Computed values

r²SCAN run on Nb4Pd4Si3Ge (Pm) finished: average DOS within approximately ±0.4 eV of the Fermi level = 0.535 states/eV per atom, alloy formation enthalpy from the Pnma parent compounds NbPdSi and NbPdGe = -0.530 meV atom⁻¹
PET-OMat-S (machine-learned potential) run on Sc3Ir2Sn (#123) (remark: without LO-TO splitting) finished: highest phonon wavenumber at q = 0 (without LO–TO splitting) = 322 1/cm
v2-sregTM run on VIr2 (001) surface (#141), thickness t = 17.3 Å finished: magnetic moment per atom = 0.12 μ_B/atom
GGA-PBEsol run on GaAl2As3 (11-20) surface (#156), thickness t = 4.0 Å finished: ionisation energy = 5.52 eV
HISS run on CsInBr3 (P-1), (010) surface, 7.5 Å film finished: ionisation energy = 6.60 eV
r2SCAN+rVV10 run on PtPd3Ni4 (100) surface (#139), thickness t = 3.8 Å (remark: doubtful: it includes the strain energy of another functional's geometry) finished: surface energy σ = 2.25 J/m²
r2SCAN+rVV10 run on YScPd2 (110) surface (#123), thickness t = 9.5 Å (remark: doubtful) finished: average DOS within approximately ±0.2 eV of the Fermi level = 0.631 states/eV per atom
HSE run on Ca2PdAu (P21/m), (010) surface, 8.9 Å film finished: average DOS within approximately ±0.2 eV of the Fermi level = 0.418 states/eV per atom
LC-ωPBE run on YCrO4F (C2/m), neutral Cr vacancy, 28-atom cell finished: theoretical HOMO-LUMO energy gap ΔEHL = 7.070 eV
GGA-PBEsol run on HfZrCS (#164), Br_S defect, 1 out of 8 finished: average DOS within approximately ±0.4 eV of the Fermi level = 0.246 states/eV per atom
SG4 run on half-Heusler TaIrGe (110) surface, thickness t = 10.5 Å (remark: doubtful: it includes the strain energy of another functional's geometry) finished: surface energy σ = 2.70 J/m²
WC run on CaAgZn4 (F-43m), Zr substituting for Ca, 1 in 4 (remark: doubtful: it includes the strain energy of another functional's geometry) finished: substitution energy E_sub = 0.42 eV